Simulation summary

According to SevenNet-0 (machine-learned potential), Ti$_{2}$RuNi$_{2}$Al$_{5}$(110) (space group P4/mmm) (4.1 Å thin film) has a surface formation energy of 1.75 J m⁻². According to MACE-MPA-0 (machine-learned potential), CrNi$_{5}$(110) (space group P4/mmm) (5.2 Å thin film) has a surface formation energy of 2.56 J m⁻². According to DFT (r2SCAN), the (11-20) surface of rhombohedral KO3I (space group R3m) (9.2 Å film) has a surface formation energy of 0.22 J m⁻². At the HSE12+SOC level, the (11-20) surface of Sc3GeS2 (space group P-3m1) (5.6 Å film) (remark: doubtful: it includes the strain energy of another functional's geometry) shows a surface formation energy of 1.32 J m⁻². According to DFT (PBEsol), Ti$_{2}$Ta$_{2}$Nb$_{2}$C$_{3}$(001) (space group C2/m) (7.2 Å thin film) has a surface formation energy of 2.67 J m⁻². According to HISS, ilmenite-type zinc metastannate(10$\bar{1}$1) (space group R$\bar{3}$) (17.5 Å thin film) (remark: doubtful: it includes the strain energy of another functional's geometry) has a surface formation energy of 1.89 J m⁻². According to vdW-DF-cx, Zr$_{2}$CoGe(001) (space group P2$_{1}$/m) (13.7 Å thin film) (remark: doubtful: it includes the strain energy of another functional's geometry) has a surface formation energy of 2.08 J m⁻². At the DFT (r2SCAN) level, the (11-20) surface of δ-Al3Ni2 (space group P-3m1) (4.0 Å film) shows a surface formation energy of 1.87 J m⁻². According to vdW-DF-C09, the (001) surface of LaSc2Ga4 (space group Immm) (8.8 Å film) (remark: doubtful: it includes the strain energy of another functional's geometry) has a surface formation energy of 1.20 J m⁻². At the TM level, Sr$_{3}$Ca$_{5}$(11$\bar{2}$0) (space group R$\bar{3}$m) (10.0 Å thin film) (remark: doubtful: it includes the strain energy of another functional's geometry) shows a surface formation energy of 0.58 J m⁻². According to hybrid DFT (HSE06), Sc$_{2}$SbSe(11$\bar{2}$0) (space group R$\bar{3}$m) (9.9 Å thin film) (remark: doubtful: it includes the strain energy of another functional's geometry) has a surface formation energy of 0.89 J m⁻². At the LDA (VWN) level, the (100) surface of Hf2Ni2Au (space group P4/mbm) (10.4 Å film) (remark: doubtful: it includes the strain energy of another functional's geometry) shows a surface formation energy of 2.38 J m⁻². At the r2SCAN+SOC level, BaHfSe$_{3}$(001) (space group Cmcm) (5.2 Å thin film) (remark: doubtful: it includes the strain energy of another functional's geometry) shows a surface formation energy of 0.34 J m⁻². According to EAM (force field), a (110) slab of tetrataenite (FeNi) (10.5 Å thin film) has a surface formation energy of 1.70 J m⁻². At the DFT (r2SCAN) level, In$_{2}$PAs(11$\bar{2}$0) (space group P$\bar{6}$m2) (3.9 Å thin film) shows a surface formation energy of 0.30 J m⁻². According to DFT (r2SCAN), the (010) surface of HfZrGe2 (space group Pmc21) (10.7 Å film) has a surface formation energy of 2.20 J m⁻². According to DFT (r2SCAN), the (100) surface of Ba3Al2Ge2 (space group Immm) (6.5 Å film) has a surface formation energy of 0.77 J m⁻². At the mBEEF level, BaInGe(11$\bar{2}$0) (space group P3m1) (9.1 Å thin film) (remark: doubtful: it includes the strain energy of another functional's geometry) shows a surface formation energy of 0.57 J m⁻². According to optB88-vdW, Y$_{3}$Pd$_{2}$(100) (space group P4/mbm) (15.4 Å thin film) (remark: doubtful: it includes the strain energy of another functional's geometry) has a surface formation energy of 1.34 J m⁻². According to DFT (r2SCAN), AgAl(001) (space group Fd$\bar{3}$m) (4.0 Å thin film) has a surface formation energy of 1.08 J m⁻². At the DFT (r2SCAN) level, KInS(001) (space group Cmcm) (9.0 Å thin film) shows a surface formation energy of 0.23 J m⁻². At the DFT (r2SCAN) level, the (110) surface of V3Mn2Fe (space group P4/mmm) (8.0 Å film) (remark: doubtful) shows a surface formation energy of 2.32 J m⁻². At the PET-OMAD-S (machine-learned potential) level, the (110) surface of CsCl-type CsH (space group Pm-3m) (10.5 Å film) shows a surface formation energy of 0.17 J m⁻². According to WC, the (001) surface of BaSr2Pd (space group Cmcm) (10.4 Å film) (remark: doubtful: it includes the strain energy of another functional's geometry) has a surface formation energy of 0.39 J m⁻². At the DFT (PBEsol) level, Co$_{2}$Ni$_{2}$InSb(11$\bar{2}$0) (space group P$\bar{6}$m2) (8.5 Å thin film) (remark: not the ground state) shows a surface formation energy of 1.33 J m⁻². At the DFT (r2SCAN) level, HfZrB$_{4}$(11$\bar{2}$0) (space group P6/mmm) (4.7 Å thin film) shows a surface formation energy of 3.51 J m⁻². According to DFT (PBEsol), TiPdZn$_{2}$(110) (space group F$\bar{4}$3m) (4.3 Å thin film) has a surface formation energy of 1.64 J m⁻². According to PET-OMAD-S (machine-learned potential), Al$_{2}$PAs(100) (space group Pmn2$_{1}$) (9.8 Å thin film) has a surface formation energy of 0.81 J m⁻². At the r2SCAN+SOC level, the (010) surface of Ba2Si (space group Pnma) (5.3 Å film) (remark: doubtful: it includes the strain energy of another functional's geometry) shows a surface formation energy of 0.35 J m⁻². At the vdW-DF level, Ni$_{3}$GeSi(11$\bar{2}$0) (space group P$\bar{6}$m2) (5.7 Å thin film) (remark: doubtful: it includes the strain energy of another functional's geometry) shows a surface formation energy of 1.43 J m⁻². According to DFT (PBEsol), Sc$_{4}$HfRu(110) (space group P4/mmm) (9.0 Å thin film) has a surface formation energy of 1.49 J m⁻². According to DFT (LDA), MgZrN$_{2}$(110) (space group I4$_{1}$/amd) (14.1 Å thin film) (remark: doubtful: it includes the strain energy of another functional's geometry) has a surface formation energy of 2.83 J m⁻².